[DD-PBE0 on HSE06 geometries] low quartz (O2Si), P_Si–F_O pair, charge -1, spin 1/2, about C1 symmetry, nucleus: Si with 3 O at 1.67 to 1.71 Å, 1 F at 1.69 Å and 1 P at 2.47 Å, 2.47 Å from the atom with the most spin (remark: this charge is never the stable one): net spin on the atom (in its Voronoi cell) = 0.257 electrons
[RPBE ΔSCF on r2SCAN+rVV10 geometries] bare (100) face of TiN, surface Ti atom (bonded to 5 N, and to F of the adsorbate; level with the adsorbate-free surface's top heavy atom; Ti-N 2.03 to 2.24 Å, Ti-adsorbate F 2.03 Å; one of 2 alike) beside intact adsorbed WF6, at a coverage of 0.86/nm² (remark: its lab check passed, but had no case like this): core-level Ti 2p3/2 binding-energy shift (relative to the substrate's own line) = 0.31 eV
[rev-vdW-DF2] Pt(CH2) adsorbed on Pt(111): shortest bond from adsorbate Pt to surface Pt = 2.56 Å, shortest bond from adsorbate C to surface Pt = 2.02 Å, Pt-C bond length within the adsorbate = 1.97 Å, C-H bond length within the adsorbate = 1.10 Å
[harmonic transition-state theory on optB88-vdW//rev-vdW-DF2] the reaction SiH3Cl* → SiH2Cl* + H* on Co/Si-terminated CoSi(100) (remark: the same calculation in rev-vdW-DF2 missed its lab check on barriers; it probably has a faster way to split): log10 of the forward rate constant in s⁻¹ (200 °C) = 10.0, log10 of the forward rate constant in s⁻¹ (300 °C) = 10.6, log10 of the forward rate constant in s⁻¹ (400 °C) = 11.0, log10 of the backward rate constant in s⁻¹ (300 °C, per site at unit coverages) = 10.2, log10 of the reaction probability per collision from the gas (300 °C) = 0.0